DFT results

* 2H-AlN, Li–Si complex (Li_Al–Si_Al), charge 0, spin 1/2, about C1 symmetry, nucleus: N with 4 Al at 1.89 to 1.90 Å, 2.88 Å from the atom with the most spin: DFT-HSE06 Np↑ − Np↓ in the atom's PAW sphere 0.032 electrons
* fluorinated (-111) facet of m-HfO2 carrying 18.3 F per square nanometre, etch step *HfF4 + *O + HF(g) + HF(g) → *HfF4-F + *O-H + HF(g) (HF splitting its H-F bond over HfF4 and O, with a second HF as the proton's relay), at a site where one Hf atom starts bonded to O at 1.96, O at 1.98, O at 2.22, F at 2.01, F at 2.05, F at 2.14, F at 2.34 Å, 1.31 nm² cell: RPBE//r2SCAN+rVV10 (remark: not checked against measurements; a better way to the gas may need less; the surface is metastable, as it has a lower form) overall barrier including desorption (largest rise from any state to a later one) 1.62 eV
* gas-phase reaction of IrCl3 with CH4 giving the oxidative-addition product IrH(CH3)Cl3: transition-state theory with Eckart tunneling on ωB97M-V//ωB97X-D3(BJ) (remark: this method missed its lab check on rates; part of the path wasn't followed, so the barrier may be higher; needs a change of spin, so may be far slower; may be far slower at low pressure; strong spin-orbit coupling is left out) base-10 logarithm of the probability of reaction per collision on the triplet surface at 100 °C in the high-pressure limit -8.9, base-10 logarithm of the probability of reaction per collision on the triplet surface at 200 °C in the high-pressure limit -7.8, base-10 logarithm of the probability of reaction per collision on the triplet surface at 300 °C in the high-pressure limit -7.1, base-10 logarithm of the probability of reaction per collision on the triplet surface at 400 °C in the high-pressure limit -6.5
* additional iridium atom in the amorphous TiO2 matrix, charge +3, mean over cells: r2SCAN+rVV10 on r2SCAN geometries (remark: not checked against measurements; a learned potential made the glass) barrier to diffuse 10 Å from its lowest-energy site 3.29 eV
* amorphous In-Zn oxide (In:Zn = 1:2), Zn atom (bonded to 4 O; 2.64 Å from the defect) at interstitial H (charge +1; as a hydroxyl; nearest metals Zn at 2.4 Å, Zn at 2.5 Å, Zn at 2.5 Å, In at 2.6 Å and Zn at 2.6 Å): LAK on r2SCAN geometries (remark: such values missed their lab check; a learned potential made the glass) QCC C_Q for Zn-67 24.9 MHz
* gas-phase dissociation Co2(CO)8⁻ → Co(CO)4⁻ + Co(CO)4: ωB97M-V//ωB97X-D3(BJ) (remark: not checked against measurements; the double hybrid and the other functionals disagree; spin-contaminated) dissociation energy D_0 0.32 eV
* amorphous InGaO_x (In/Ga = 1/1), H atom (of a hydroxyl; nearest O at 0.996 and 1.60 Å; its O has Ga at 1.87 Å (which has 4 O), In at 2.16 Å (5 O)) at interstitial H (charge +1; as a hydroxyl; nearest metals Ga at 2.3 Å, Ga at 2.5 Å, In at 2.7 Å, In at 2.8 Å and Ga at 3.3 Å): DFT-r2SCAN (remark: such values missed their lab check, which had only other elements; a learned potential made the glass; includes a lasting rearrangement of the glass) ²H C_Q 0.199 MHz, electric field gradient asymmetry parameter 0.10
* monoclinic ZrO2, C–F complex (C_O–F_O), charge 0, spin 1/2, on the O site with 4 Zr at a mean 2.21 Å and the O site with 3 Zr at a mean 2.09 Å, about C1 symmetry, nucleus: Zr with 6 O at 2.08 to 2.26 Å and 1 C at 2.27 Å, 2.27 Å from the atom with the most spin: PBEsol on HSE06 geometries (remark: this charge is never the stable one; the isotropic part lacks core polarization) ⁹¹Zr anisotropic hyperfine coupling constant b (A∥ = a + 2b) -7.38 MHz
* zinc-blende SiGe, Mn interstitial, an ordered alloy, charge 0, spin 3/2, about C3v symmetry, nucleus: Ge with 4 Si at 2.40 to 2.48 Å and 1 Mn at 2.77 Å, 2.77 Å from the atom with the most spin, mean of 3 alike: DD-PBE0 on HSE06 geometries (remark: the ground state is unsure) integrated spin magnetization in the atom's Voronoi volume 0.003 electrons
* the first intermediate in the aqueous cleavage of the B-O bond of B(OH)F-OSi(OH)3 (a cluster model of borosilicate glass) by HF2⁻ with NH4⁺, 3 further explicit waters, etchant at 1 mol/L, its parts already together, associative path; at this point: adduct: B3LYP-D4/C-PCM length of the B–O bond to the leaving group 1.439 angstrom
* N on O's site near the interface of amorphous Al2O3 on amorphous InGaZnO4, 0.4 Å into the amorphous Al2O3 from interface 2, at a site bonded to 2 Al + 2 In, Fermi level at the VBM of amorphous InGaZnO4, against N2 molecules and O2 molecules: DFT-HSE06 (remark: one site in one model; includes a wider rearrangement of the stack; not converged with the cell's size; not checked against measurements) E^f (q = +3) -0.54 eV
* cubic Y2O3, substitutional Hf impurity at the Y site, on the Y site with 6 O neighbours at a mean 2.28 Å, net spin 1 μB at charge 0 and 0 μB at charge -1, in a metastable form at charge 0: DD-r2SCAN (remark: a lower electronic state was found; such values missed their lab check) relaxation energy in charge state 0, from the equilibrium geometry of charge state -1 1.30 eV, HR factor, q = 0, starting at the q = -1 geometry 44, effective vibrational energy ħΩ of the charge 0 state along the 0/-1 configuration coordinate 25 meV, relaxation energy in charge state -1, from the equilibrium geometry of charge state 0 1.03 eV, HR factor, q = -1, starting at the q = 0 geometry 42, effective vibrational energy ħΩ of the charge -1 state along the 0/-1 configuration coordinate 19 meV